Calculated properties

crystal  case  method  remark  adsorption energy of the reacted state relative to the gas-phase molecule (negative if exothermic) [eV]
Ti(NMe2)4 adsorbed on β-Si3N4(0001) with 6.0 OH and 6.0 NH per nm²  coverage 0.67 per nm², reacted: TiC8H25N4 (with H from the surface, on O)  rev-vdW-DF2//r²SCAN+rVV10  not checked against measurements; the surface is metastable, as it has a lower form; other products may be lower  -1.37
Sn(NMe2)4 adsorbed on Si(100)-(2×1), with one OH and one H on each dimer, and every OH on the same side of the row  coverage 0.85 per nm², reacted: split into SnC6H19N3 (with H from the surface, on Si) and C2H6N (on Si), 1 Sn-N bond opened  ωB97M-V//r²SCAN+rVV10  not checked against measurements; other products may be lower  -1.64
RuO4 adsorbed on the chlorine-terminated Si0.5Ge0.5(100) surface with a (2×1) dimer reconstruction and a single Cl on each dimer atom  coverage 0.82 per nm², reacted: split into RuO2 (on Ge and Si), O (on Ge and Si) and O (on Si), 2 Ru-O bonds opened  RPBE-D3//r²SCAN+rVV10  not checked against measurements; one random arrangement of the alloy; other products may be lower  -4.14
iPrOH adsorbed on bare AlN(10-10)  coverage 1.08 per nm², reacted: split into C3H7O (on Al) and H (on N), 1 O-H bond opened  r²SCAN+rVV10  not checked against measurements; other products may be lower  -3.32
Ga(NMe2)3 adsorbed on α-cristobalite SiO2(101) with 4.9 single silanols per nm²  coverage 0.61 per nm², reacted: GaC6H19N3 (with H from the surface, on O)  rev-vdW-DF2//r²SCAN+rVV10  the same calculation in r2SCAN+rVV10 missed its lab check; counts from the monomer, though the vapour can be largely dimers; other products may be lower  -2.39
SiCl4/InP(110) adsorption system with a bare substrate  coverage 0.68 per nm², reacted: split into SiCl3 (on P) and Cl (on In), 1 Si-Cl bond opened  RPBE-D3//r²SCAN+rVV10  the same calculation in r2SCAN+rVV10 missed its lab check; other products may be lower  -1.34
Ta(NMe2)5 adsorbed on bare Ge(100), with buckled dimers (p(2×2))  coverage 0.78 per nm², reacted: split into TaC8H24N4 (on Ge) and C2H6N (on Ge), 1 Ta-N bond opened  RPBE-D3//r²SCAN+rVV10  the same calculation in r2SCAN+rVV10 missed its lab check; other products may be lower  -1.43
O3 adsorption complex on clean Al(111)  coverage 0.91 per nm², reacted: split into 3 × O (on Al), 2 O-O bonds opened  vdW-DF2  the same calculation in r2SCAN+rVV10 missed its lab check; other products may be lower  -16.22
HF on pristine cubic (bixbyite) In2O3(111)  coverage 0.56 per nm², reacted: split into F (on In) and H (on O), 1 F-H bond opened  HSE06-D3//r²SCAN+rVV10  not checked against measurements; other products may be lower  -1.99
SiH4 on W(110) precovered with 0.5 ML O in threefold hollow sites, (2×1) cell  coverage 0.88 per nm², reacted: split into SiH3 (on W) and H (on W), 1 Si-H bond opened  vdW-DF2  not checked against measurements; other products may be lower  -0.39
acetylacetone (enol) adsorbed on hydroxylated wurtzite ZnO(0001), with 5.6 bridging OH per nm²  coverage 0.92 per nm², reacted: split into C5H7O2 (on Zn) and H (on O), 1 O-H bond opened  ωB97M-V//r²SCAN+rVV10  not checked against measurements; the slab has an unscreened polarization field; other products may be lower  -2.19
hexafluoroacetylacetone (enol) adsorbed on bare α-Al2O3(0001)  coverage 0.73 per nm², reacted: split into C5HO2F6 (on Al) and H (on O), 1 O-H bond opened  RPBE-D3//r²SCAN+rVV10  not checked against measurements; other products may be lower  -2.60
HBr adsorption complex on clean Ti(0001)  coverage 0.84 per nm², reacted: split into Br (on Ti) and H (on Ti), 1 Br-H bond opened  r²SCAN+rVV10  this method missed its lab check; the slab's magnetism is unchecked; the slab's magnetism is probably much exaggerated; other products may be lower  -4.22
HBr adsorbed on θ-TaN(0001) whose next N layer is fully replaced by NH  coverage 1.12 per nm², reacted: split into Br (unbound) and H (on N), 1 Br-H bond opened  rev-vdW-DF2  not checked against measurements; an idealized termination; other products may be lower  -0.66
HfI4 adsorption complex on clean Ir(111)  coverage 0.98 per nm², reacted: split into HfI3 (on Ir) and I (on Ir), 1 Hf-I bond opened  rev-vdW-DF2  the same calculation in r2SCAN+rVV10 missed its lab check; other products may be lower  -3.98
tricarbonyl(1,3-cyclohexadiene)ruthenium adsorbed on bare Cu(111)  coverage 1.14 per nm², reacted: split into RuC8H8O2 (on Cu) and CO (on Cu), 1 Ru-C bond opened  r²SCAN+rVV10  this method missed its lab check; other products may be lower  -1.91
MeCHO adsorbed on bare Ru(0001)  coverage 0.99 per nm², reacted: split into C2H3O (on Ru) and H (on Ru), 1 C-H bond opened  vdW-DF2  the same calculation in r2SCAN+rVV10 missed its lab check; other products may be lower  -0.91
EtSH adsorbed on Mo(110), with half a layer of O in threefold hollows (2×1)  coverage 0.89 per nm², reacted: split into C2H5S (on Mo) and H (on Mo), 1 S-H bond opened  rev-vdW-DF2  not checked against measurements; other products may be lower  -2.18
B2H6 adsorbed on bare CoSi2(111), ending in a Si-Co-Si trilayer  coverage 0.91 per nm², reacted: split into B2H5 (on Co and Si) and H (on Co), 1 B-H bond opened  r²SCAN+rVV10  not checked against measurements; other products may be lower  -1.26
MoF6 on unpassivated C54-TiSi2(001)  coverage 0.64 per nm², reacted: split into MoF4 (on Si and Ti) and 2 × F (on Ti), 2 Mo-F bonds opened  r²SCAN+rVV10  not checked against measurements; the thin slab distorts; the surface is metastable, as it has a lower form; other products may be lower  -7.18
H2Se/hydroxylated m-HfO2(-111), OH density 2.3 nm⁻² terminal and 2.3 nm⁻² bridging  coverage 0.76 per nm², reacted: split into SeH (on Hf) and H (on O), 1 Se-H bond opened  HSE06-D3//r²SCAN+rVV10  not checked against measurements; other products may be lower  -1.31
SiHCl3/RuAl(110) adsorption system with a bare substrate  coverage 1.00 per nm², reacted: split into SiCl2 (on Ru), H (on Ru) and Cl (on Al and Ru), 1 Si-H and 1 Si-Cl bonds opened  rev-vdW-DF2  the same calculation in r2SCAN+rVV10 missed its lab check; other products may be lower  -3.22
SiMe3Cl adsorbed on hydroxylated β-Ga2O3(010), with 5.8 terminal OH and 5.8 bridging OH per nm²  coverage 0.73 per nm², reacted: split into SiC3H9 (on O) and Cl (on Ga), 1 Si-Cl bond opened  ωB97M-V//r²SCAN+rVV10  not checked against measurements; other products may be lower  -1.80
thiophene adsorbed on bare Co(0001)  coverage 1.19 per nm², reacted: its S on 2 Co, 1 of its C on 3 Co, 3 of its C on 1 Co, rearranged, and in the adsorbate 1 S-C bond opened  rev-vdW-DF2  the same calculation in r2SCAN+rVV10 missed its lab check; other products may be lower  -2.58
SiH2 adsorption complex on clean Rh(111)  coverage 1.01 per nm², reacted: split into SiH (on Rh) and H (on Rh), 1 Si-H bond opened  rev-vdW-DF2  the same calculation in r2SCAN+rVV10 missed its lab check; other products may be lower  -4.92
SiH2I2 on hydroxylated bixbyite Y2O3(111) with 3.1 bridging OH per nm²  coverage 0.52 per nm², reacted: split into SiH2 (on O) and 2 × I (on Y), 2 I-Si bonds opened  ωB97M-V//r²SCAN+rVV10  not checked against measurements; other products may be lower  -5.24
AlMe2Cl adsorbed on bare WC(0001), ending in W  coverage 1.14 per nm², reacted: split into AlC2H6 (on W) and Cl (on W), 1 Al-Cl bond opened  vdW-DF2  the same calculation in r2SCAN+rVV10 missed its lab check; counts from the monomer, though the vapour can be largely dimers; other products may be lower  -1.57